compound	symmetry	method	result
monoclinic Y3Zn2In4	C2/m	r²SCAN	yttrium 4d occupation number per atom 2.3; band center ε_4d − EF of occupied Y states -1.93 eV; zinc 3d occupation number per atom 9.9; band center ε_3d − EF of occupied Zn states -7.54 eV; indium 5s occupation number per atom 1.1; band center ε_5s − EF of occupied In states -6.22 eV
ScTa6Sn6	P6/mmm	r²SCAN	scandium 3d occupation number per atom 1.9; band center ε_3d − EF of occupied Sc states -1.55 eV; tantalum 5d occupation number per atom 4.1; band center ε_5d − EF of occupied Ta states -2.33 eV; tin 5s occupation number per atom 1.3; band center ε_5s − EF of occupied Sn states -8.03 eV
BaZr2Bi2	I4/mmm	r2SCAN+rVV10	barium 5p occupation number per atom 6.0; band center ε_5p − EF of occupied Ba states -14.04 eV; zirconium 4d occupation number per atom 3.1; band center ε_4d − EF of occupied Zr states -1.44 eV; bismuth 6s occupation number per atom 1.7; band center ε_6s − EF of occupied Bi states -10.89 eV
Sc2Mo4Zn3C3	C2/c	r²SCAN	scandium 3d occupation number per atom 1.9; band center ε_3d − EF of occupied Sc states -2.46 eV; molybdenum 4d occupation number per atom 5.3; band center ε_4d − EF of occupied Mo states -3.24 eV; zinc 3d occupation number per atom 9.9; band center ε_3d − EF of occupied Zn states -7.27 eV
tetragonal Sm9Sb5O5	P4/n	r²SCAN	oxygen 2p occupation number per atom 4.8; band center ε_2p − EF of occupied O states -5.68 eV
orthorhombic K2Li4BiSb	Pmm2	r2SCAN+rVV10	antimony 5s occupation number per atom 1.7; mean energy of the filled antimony 5s states measured from the valence band edge -8.31 eV; antimony 5p occupation number per atom 4.8; mean energy of the filled antimony 5p states measured from the valence band edge -1.39 eV
tetragonal In4Ga4Sn	I4/mmm	r²SCAN	gallium 4p occupation number per atom 1.8; band center ε_4p − EF of occupied Ga states -3.84 eV; tin 5s occupation number per atom 1.6; band center ε_5s − EF of occupied Sn states -6.37 eV; tin 5p occupation number per atom 2.2; band center ε_5p − EF of occupied Sn states -3.17 eV
orthorhombic Sc5TiIn2	Amm2	r²SCAN	scandium 3d occupation number per atom 1.8; band center ε_3d − EF of occupied Sc states -1.26 eV; titanium 3d occupation number per atom 2.9; band center ε_3d − EF of occupied Ti states -1.05 eV; indium 5s occupation number per atom 1.2; band center ε_5s − EF of occupied In states -6.01 eV
ZrRuGa	P-62m	r²SCAN	zirconium 4d occupation number per atom 2.9; band center ε_4d − EF of occupied Zr states -2.29 eV; ruthenium 4d occupation number per atom 7.4; band center ε_4d − EF of occupied Ru states -2.24 eV; gallium 4s occupation number per atom 1.1; band center ε_4s − EF of occupied Ga states -6.84 eV
orthorhombic Nb15Mo	Cmmm	r²SCAN	niobium 4d occupation number per atom 4.2; band center ε_4d − EF of occupied Nb states -1.68 eV; molybdenum 4d occupation number per atom 5.3; band center ε_4d − EF of occupied Mo states -1.86 eV
HfZr4Zn3	P4/mmm	r²SCAN	hafnium 5d occupation number per atom 3.0; band center ε_5d − EF of occupied Hf states -1.38 eV; zirconium 4d occupation number per atom 3.4; band center ε_4d − EF of occupied Zr states -1.64 eV; zinc 3d occupation number per atom 9.9; band center ε_3d − EF of occupied Zn states -7.32 eV
SrIn2O4	Pnma	r²SCAN	indium 5s occupation number per atom 0.6; mean energy of the filled indium 5s states measured from the valence band edge -4.33 eV; indium 5p occupation number per atom 0.7; mean energy of the filled indium 5p states measured from the valence band edge -2.52 eV; oxygen 2p occupation number per atom 5.0; mean energy of the filled oxygen 2p states measured from the valence band edge -1.57 eV
trigonal ZnPuCl6	P-31m	r2SCAN+rVV10	zinc 3d occupation number per atom 10; mean energy of the filled zinc 3d states measured from the valence band edge -5.46 eV; plutonium 6d occupation number per atom 2.2; plutonium 5f occupation number per atom 4.9; mean energy of the filled plutonium 5f states measured from the valence band edge -1.14 eV; chlorine 3p occupation number per atom 5.3
Mg2PdAu5	Pbam	r²SCAN	palladium 4d occupation number per atom 9.5; band center ε_4d − EF of occupied Pd states -2.84 eV; gold 5d occupation number per atom 9.8; band center ε_5d − EF of occupied Au states -4.92 eV
La2YCo	Pnma	r²SCAN	cobalt 3d occupation number per atom 7.9; band center ε_3d − EF of occupied Co states -1.58 eV
monoclinic Sc2MgHfAs4	P2/m	r²SCAN	scandium 3d occupation number per atom 1.8; hafnium 5d occupation number per atom 2.8; arsenic 4s occupation number per atom 1.6; band center ε_4s − EF of occupied As states -10.79 eV; arsenic 4p occupation number per atom 4.2; band center ε_4p − EF of occupied As states -2.70 eV
orthorhombic ScCm2NbO7	Imma	r²SCAN	scandium 3d occupation number per atom 1.1; mean energy of the filled scandium 3d states measured from the valence band edge -3.13 eV; per-atom curium 6d orbital population (occupied states) 1.1; occupied Cm 6d band center relative to the VBM -3.65 eV; per-atom curium 5f orbital population (occupied states) 7.1; occupied Cm 5f band center relative to the VBM -1.30 eV
monoclinic LiLaIn2Cl6	C2/m	r2SCAN+rVV10	chlorine 3p occupation number per atom 5.5; mean energy of the filled chlorine 3p states measured from the valence band edge -2.31 eV
hexagonal RhNb3Te6	P6322	r²SCAN	tellurium 5p occupation number per atom 4.1; band center ε_5p − EF of occupied Te states -3.73 eV
cubic La2Pd21Si6	Fm-3m	r²SCAN	silicon 3p occupation number per atom 2.8; band center ε_3p − EF of occupied Si states -4.37 eV
Sr3Y3MgTe8	R-3m	r2SCAN+rVV10	yttrium 4d occupation number per atom 1.9; tellurium 5s occupation number per atom 1.8; band center ε_5s − EF of occupied Te states -11.89 eV; tellurium 5p occupation number per atom 5.0; band center ε_5p − EF of occupied Te states -3.51 eV
monoclinic RbGdCl4	P2/c	r2SCAN+rVV10	rubidium 4p occupation number per atom 6.0; mean energy of the filled rubidium 4p states measured from the valence band edge -8.24 eV; gadolinium 5d occupation number per atom 1.6; gadolinium 4f occupation number per atom 7.1; mean energy of the filled gadolinium 4f states measured from the valence band edge -3.24 eV; chlorine 3p occupation number per atom 5.5
rhombohedral SrHgF6	R-3m	r²SCAN	mercury 5d occupation number per atom 9.3; mean energy of the filled mercury 5d states measured from the valence band edge -5.61 eV; fluorine 2p occupation number per atom 5.6; mean energy of the filled fluorine 2p states measured from the valence band edge -2.06 eV
monoclinic Rb4Mo5O15(SeO3)2·2H2O	C2	r²SCAN	rubidium 4p occupation number per atom 6.0; mean energy of the filled rubidium 4p states measured from the valence band edge -8.49 eV; molybdenum 4d occupation number per atom 3.4; mean energy of the filled molybdenum 4d states measured from the valence band edge -4.00 eV; hydrogen 1s occupation number per atom 0.4; mean energy of the filled hydrogen 1s states measured from the valence band edge -6.46 eV